DFT results

crystal  system  method  remark  result
Ir(100): Ir(CF3C(O)CC(CF3)O)(CO)2* -> Ir(CO)2* + CF3C(O)CC(CF3)O*  -  rev-vdW-DF2  this method missed its lab check  intrinsic activation energy of the surface step, from the adsorbed reactant 0.20 eV
the reaction Rh(EtCp)(chd)* → Rh(chd)* + (EtCp)* on Rh(211) precovered with 7.3 CO per nm²  1.78 nm² cell, chd: 1,3-cyclohexadiene  r²SCAN+rVV10//rev-vdW-DF2  the same calculation in rev-vdW-DF2 missed its lab check on clean surfaces' barriers; the barrier may be far too high, as the path may not begin at the reactant's lowest pose; a lower path may have been missed; the slab's lower magnetic state isn't used  intrinsic activation energy of the surface step, from the adsorbed reactant 1.39 eV; transition-state energy relative to the gas-phase reactant -1.84 eV
chd* → cyclo[CH2CHCHCHCHCH]* + H* on Mo(110) with 10.7 CO nm⁻² preadsorbed  1.12 nm² cell, chd: 1,3-cyclohexadiene  rev-vdW-DF2  this method missed its lab check on clean surfaces' barriers  intrinsic activation energy of the surface step, from the adsorbed reactant 0.51 eV
Al(CH3)2Cl* → Al(CH3)2* + Cl* over Al/Ni-terminated NiAl(110) carrying 2.4 dmap/nm²  1.64 nm² cell, dmap: 1-dimethylamino-2-propoxide  r²SCAN+rVV10//rev-vdW-DF2  the same calculation in rev-vdW-DF2 missed its lab check on clean surfaces' barriers; the layer has a lower arrangement that the search missed  intrinsic activation energy of the surface step, from the adsorbed reactant 0.25 eV
CH3CH2I(ads) → C2H5(ads) + I(ads) on MeCp-covered Ru(0001) (1.9 MeCp/nm²)  surface cell area 1.59 nm²  RPBE//rev-vdW-DF2  further bonds break past the saddle  intrinsic activation energy of the surface step, from the adsorbed reactant 0.25 eV; reverse reaction barrier with respect to separately adsorbed products 1.51 eV